According to r2SCAN-D4//ωB97X-D3(BJ), the gas-phase ion-pair dissociation e⁻ + SiCl2Br2 → SiClBr2⁺ + Cl⁻ + e⁻ (remark: not checked against measurements) has a thermodynamic energy threshold E_thr at 0 K of 8.63 eV.
At the r2SCAN-D4//ωB97X-D3(BJ) level, the gas-phase ion-pair formation e⁻ + HfCp2Cl2 → HfCpCl2⁺ + Cp⁻ + e⁻ (remark: not checked against measurements) shows a thermodynamic energy threshold E_thr at 0 K of 8.84 eV.
At the ωB97M-V//ωB97X-D3(BJ) level, the gas-phase ion-pair formation e⁻ + ZnMe2 → ZnMe⁺ + CH3⁻ + e⁻ (remark: not checked against measurements) shows a thermodynamic energy threshold E_thr at 0 K of 10.38 eV.
According to CCSD(T)//ωB97X-D3(BJ), the gas-phase dissociative electron attachment e⁻ + ZnCl(OiPr) → Zn(OiPr) + Cl⁻ (remark: not checked against measurements) has a thermodynamic energy threshold E_thr at 0 K of 1.02 eV.
At the B2GP-PLYP-D3(BJ)//ωB97X-D3(BJ) level, the gas-phase dissociative ionization e⁻ + CF2=CFCH=CH2 → CH2CHCCF2⁺ + F + 2 e⁻ (parent molecule: 1,1,2-trifluoro-1,3-butadiene) (remark: this method's mean absolute error is over its lab check's limit) shows a thermodynamic energy threshold E_thr at 0 K of 13.29 eV.
At the B2GP-PLYP-D3(BJ)//ωB97X-D3(BJ) level, the OH⁻ + GaF2 fragmentation channel in DEA to gaseous GaF2(OH) (remark: not checked against measurements) shows a thermodynamic energy threshold E_thr at 0 K of 2.51 eV.
At the PBE0-D3(BJ)//ωB97X-D3(BJ) level, the gas-phase ion-pair formation e⁻ + C6H5Br → C6H4Br⁺ (SMILES Brc1[c]cccc1) + H⁻ + e⁻ (parent molecule: bromobenzene) (remark: not checked against measurements) shows a thermodynamic energy threshold E_thr at 0 K of 12.71 eV.
At the ωB97M-V//ωB97X-D3(BJ) level, O⁻ production by DEA to gas-phase TaOCl3 with TaCl3 as the neutral fragment (remark: not checked against measurements; a ground state's spin is unsure; spin-contaminated) shows a thermodynamic energy threshold E_thr at 0 K of 6.44 eV.
At the r2SCAN-D4//ωB97X-D3(BJ) level, the gas-phase dissociative electron attachment e⁻ + MgMeCl → MgCl⁻ + CH3 (remark: not checked against measurements) shows a thermodynamic energy threshold E_thr at 0 K of 1.07 eV.
At the B2GP-PLYP-D3(BJ)//ωB97X-D3(BJ) level, the gas-phase dissociative ionization e⁻ + RhMe(CO)2 → RhMe(CO) + CO⁺ + 2 e⁻ (remark: not checked against measurements) shows a thermodynamic energy threshold E_thr at 0 K of 15.57 eV.
According to ωB97M-V//ωB97X-D3(BJ), the gas-phase DI channel e⁻ + SiFClI2 → 2e⁻ + SiFClI⁺ + I (remark: not checked against measurements) has a thermodynamic energy threshold E_thr at 0 K of 10.82 eV.
According to ωB97M-V//ωB97X-D3(BJ), the gas-phase dissociative ionization e⁻ + SeMe(SH) → Se(SH)⁺ + CH3 + 2 e⁻ (remark: not checked against measurements; a ground state's spin is unsure) has a thermodynamic energy threshold E_thr at 0 K of 11.46 eV.
At the r2SCAN-D4//ωB97X-D3(BJ) level, the electron-induced cleavage of a free HfF(NH3) molecule into neutral HfF, the NH3⁺ fragment ion and 2 outgoing electrons (remark: not checked against measurements) shows a thermodynamic energy threshold E_thr at 0 K of 10.92 eV.
At the PBE0-D3(BJ)//ωB97X-D3(BJ) level, the gas-phase dissociative ionization e⁻ + Ru(CO)4(SMe2) → Ru(CO)4 + Me2S⁺ + 2 e⁻ (remark: not checked against measurements) shows a thermodynamic energy threshold E_thr at 0 K of 9.58 eV.
At the B2GP-PLYP-D3(BJ)//ωB97X-D3(BJ) level, F⁻ production by DEA to gas-phase SiH2FCl with SiH2Cl as the neutral fragment (remark: not checked against measurements) shows a thermodynamic energy threshold E_thr at 0 K of 3.19 eV.
According to B2GP-PLYP-D3(BJ)//ωB97X-D3(BJ), the gas-phase dissociative ionization e⁻ + Zn(acac) → Zn + acac⁺ (rearranged) + 2 e⁻ (acac: acetylacetonato) (remark: not checked against measurements) has a thermodynamic energy threshold E_thr at 0 K of 10.13 eV.
According to ωB97M-V//ωB97X-D3(BJ), the gas-phase dissociative electron attachment e⁻ + GeHMe2 → GeHMe + CH3⁻ (remark: not checked against measurements) has a thermodynamic energy threshold E_thr at 0 K of 2.02 eV.
At the r2SCAN-D4//ωB97X-D3(BJ) level, the gas-phase dissociative electron attachment e⁻ + HtBu-amd → tBu-amd + H⁻ (parent molecule: N,N'-di-tert-butylacetamidine) (remark: not checked against measurements) shows a thermodynamic energy threshold E_thr at 0 K of 3.29 eV.
At the B2GP-PLYP-D3(BJ)//ωB97X-D3(BJ) level, the gas-phase ion-pair formation e⁻ + SnHEt2 → SnEt2⁺ + H⁻ + e⁻ (remark: not checked against measurements) shows a thermodynamic energy threshold E_thr at 0 K of 8.72 eV.
According to r2SCAN-D4//ωB97X-D3(BJ), the gas-phase electron-impact dissociative ionization e + Si(CF3)Cl2 → SiCl2⁺ + CF3 + 2e (remark: not checked against measurements) has a thermodynamic energy threshold E_thr at 0 K of 11.14 eV.
According to ωB97M-V//ωB97X-D3(BJ), the gas-phase ion-pair formation e⁻ + Nb(NtBu)H → Nb(NtBu)⁺ + H⁻ + e⁻ (remark: not checked against measurements) has a thermodynamic energy threshold E_thr at 0 K of 8.39 eV.
At the CCSD(T)//ωB97X-D3(BJ) level, the gas-phase dissociative ionization e⁻ + SiEt(OMe) → Si(OMe)⁺ + C2H5 + 2 e⁻ (remark: not checked against measurements) shows a thermodynamic energy threshold E_thr at 0 K of 9.17 eV.
At the PBE0-D3(BJ)//ωB97X-D3(BJ) level, the gas-phase dissociative electron attachment e⁻ + AlMe2(NHMe) → AlMe(NHMe)⁻ + CH3 (remark: not checked against measurements) shows a thermodynamic energy threshold E_thr at 0 K of 2.54 eV.
At the CCSD(T)//ωB97X-D3(BJ) level, the gas-phase dissociative electron attachment e⁻ + MoO2S → MoOS⁻ + O (remark: not checked against measurements; a large triples correction) shows a thermodynamic energy threshold E_thr at 0 K of 3.58 eV.